DFT results

Q: What does r2SCAN give for the (11-21) surface of V2Mn5Co2Al3 in P-3m1?
A: The surface energy is 2.19 J/m2.